First-principles data

germanium (space group Fd-3m) substitutionally doped with tin to 3.4×10²⁰ atoms/cm³ (0.781 atomic percent), periodic array of neutral dopants, at the undoped r2SCAN lattice, no spin-orbit coupling, conduction band edge taken at L by HSE06 on r2SCAN geometries (remark: not checked against measurements) => shift of the lowest split CBM level upon doping -0.001 eV, spectral weight of the lowest level formed by splitting of the conduction band edge Ec 75 %, doping-induced shift of the second-lowest level of the split conduction band edge 0.056 eV, spectral weight of the second-lowest sublevel of the split CBM 20 %
TiI4 adsorbed on the Si-terminated C54 TiSi2(111) surface by rev-vdW-DF2 (remark: some starts fell apart, so it may be short-lived) => minimum adsorbate–surface Ti–Si distance 2.52 Å, minimum adsorbate–surface I–Ti distance 2.97 Å, minimum adsorbate–surface I–Si distance 2.84 Å, largest Ti-I bond length inside the adsorbate 2.95 Å
3R-molybdenum disulfide (space group R3m), yttrium-on-molybdenum substitution, in the growth that favours it most, with chemical potentials relative to the elements of -5.95 eV for Y and -2.81 eV for Mo by r2SCAN+rVV10 with HSE06 band edges + a hydrogenic model with r2SCAN's band mass (remark: not checked against measurements) => formation energy (charge 0, Fermi level at VBM) 4.13 eV
a-InGaZnO4 at a low density of 5.53 g/cm³, O atom (bonded to 1 Ga and 3 Zn; 3.78 Å from the defect) at an O vacancy holding two H (charge +2; as one H on metal and a hydroxyl; the missing O was bonded to 1 In and 2 Ga; nearest metals Ga at 1.7 Å, In at 2.2 Å, Ga at 2.5 Å, Zn at 3.0 Å and Ga at 3.5 Å) by LAK on r2SCAN geometries (remark: such values missed their lab check; a learned potential made the glass) => NQCC C_Q for ¹⁷O -1.87 MHz